Calculations on the aqueous cleavage of the Si-O bond of Si(CH2NH2)(OH)2-OSiH3 (a cluster model of a low-k film or a silane's monolayer) by F⁻ (3 further explicit waters, etchant at 1 mol/L, associative path) with LC-ωPBE-D3(BJ)/SMD//B3LYP-D4 (remark: this method missed its lab check) yield a Gibbs energy barrier at 25 °C (largest rise from the reactants or any minimum reached first) of 66.4 kJ/mol and a log10 of the Eyring rate per bond in s⁻¹ (25 °C, 1 mol/L of etchant) of 1.2.
Calculations on Si-N bond breaking in silicon nitride (modeled by the cluster Si(NHSiH₃)(OH)₂-NHSiH₃) by an aqueous etchant of HF plus HCl (3 further explicit waters, etchant at 1 mol/L, its parts already together, associative path) with r2SCAN-D4/SMD//B3LYP-D4 (remark: this method missed its lab check; ωB97M-V's Si-N barriers are far below those from measured etch rates) yield a Gibbs energy barrier at 25 °C (largest rise from the reactants or any minimum reached first) of 25.1 kJ/mol and a log10 of the Eyring rate per bond in s⁻¹ (25 °C, 1 mol/L of preassociated etchant) of 8.4.
Calculations on Ga–N bond scission in Ga(OH)F(H₂O)-NHGa(OH)₂(H₂O), a molecular model of GaN, via acidic hydrolysis with H₃O⁺ in water (3 further explicit waters, etchant at 1 mol/L, hydrolysis) with r2SCAN-D4/SMD//B3LYP-D4 (remark: this method missed its lab check; the metal has fewer neighbors than in many solids, so may react far more easily than its film; the metal may hold too few waters; ωB97M-V's barriers on metals are below measured ones; forms with a further bridge, which can be much lower, were left out) yield a Gibbs energy barrier at 25 °C (largest rise from the reactants or any minimum reached first) of 73.3 kJ/mol and a log10 of the Eyring rate per bond in s⁻¹ (25 °C, 1 mol/L of etchant) of 0.0.
Calculations on Ge–Si bond oxidation in Ge(SiH₃)₂(OH)-SiH₃ (SiGe cluster model) by aqueous H₂O₂ (3 further explicit waters, etchant at 1 mol/L, multistep oxidation) with PBE0-D3(BJ)/SMD//B3LYP-D4 (remark: this method missed its lab check; ωB97M-V's barriers for Ge and SiGe are far above those from measured etch rates) yield a Gibbs energy barrier at 25 °C (largest rise from the reactants or any minimum reached first) of 81.5 kJ/mol and a log10 of the Eyring rate per bond in s⁻¹ (25 °C, 1 mol/L of etchant) of -1.5.
With ωB97M-V/C-PCM//B3LYP-D4, we obtain for aqueous H₂O₂ oxidation, with HCl participating, of the Ge–Si bond in a cluster mimicking SiGe (Ge(SiH₃)₂(OH)-SiH₃) (3 further explicit waters, etchant at 1 mol/L, its parts already together, an alternative to the lowest path found, multistep oxidation) (remark: this method missed its lab check; ωB97M-V's barriers for Ge and SiGe are far above those from measured etch rates) a Gibbs energy barrier at 25 °C (largest rise from the reactants or any minimum reached first) of 88.1 kJ/mol.
Calculations on the aqueous cleavage of the In-N bond of In(NH2)2(NH3)-NHIn(NH2)2(NH3) (a cluster model of InN) by water (3 further explicit waters, in pure water, hydrolysis) with r2SCAN-D4/SMD//B3LYP-D4 (remark: this method missed its lab check; the metal has fewer neighbors than in many solids, so may react far more easily than its film; the metal may hold too few waters; ωB97M-V's barriers on metals are below measured ones; forms with a further bridge, which can be much lower, were left out) yield a Gibbs energy barrier at 25 °C (largest rise from the reactants or any minimum reached first) of 42.2 kJ/mol and a log10 of the Eyring rate per bond in s⁻¹ (25 °C, in pure water) of 5.4.
Calculations on the aqueous cleavage of the B-O bond of B(OH)2-OPO(OH)2 (a cluster model of borophosphosilicate glass) by water (helped by H3PO4) (3 further explicit waters, etchant at 1 mol/L, associative path) with PBE0-D3(BJ)/SMD//B3LYP-D4 (remark: this method missed its lab check) yield a Gibbs energy barrier at 25 °C (largest rise from the reactants or any minimum reached first) of 34.1 kJ/mol and a log10 of the Eyring rate per bond in s⁻¹ (25 °C, 1 mol/L of etchant) of 6.8.
With DLPNO-CCSD(T)/CBS//B3LYP-D4 plus ωB97M-V/SMD solvation, we obtain for the aqueous cleavage of the Si-H bond of SiH(SiH3)F-H (a cluster model of silicon) by OH⁻ (3 further explicit waters, etchant at 1 mol/L, an alternative to the lowest path found, associative path) (remark: this method missed its lab check; rough, as a constrained structure stands in for a saddle) a Gibbs energy barrier at 25 °C (largest rise from the reactants or any minimum reached first) of 55.1 kJ/mol.